First-principles data

compound	space group	method	shear modulus G [GPa]	Young's modulus [GPa]
monoclinic titanium pyrophosphate	P2₁, No. 4	r2SCAN+U	43.7	109
Rb2Sn2O3	Pnma	r2SCAN+rVV10	10	25
cubic CoIn₄	Im-3m, No. 229	r2SCAN+rVV10	33	86
MnHfCl6	P-31c	r2SCAN+U+rVV10	10	24
Sr3MgZn3	Cmcm	r²SCAN	11	29
rhombohedral Bi₂TeS₂	R3m, No. 160	r2SCAN+rVV10	21	52
Cs3Te2Se2	P-1	r2SCAN+rVV10	6	15
orthorhombic NbNiSi	Pnma, No. 62	r²SCAN	105	272
rhombohedral Y₈ThN₆	R-3, No. 148	r²SCAN	53	135
monoclinic Ag₂CdSiTe₃S	Cm, No. 8	r2SCAN+rVV10	14	39
orthorhombic Ti₆ON₂	Pnnm, No. 58	r²SCAN	117	295
orthorhombic KCuS	Pnma, No. 62	r2SCAN+rVV10	5	13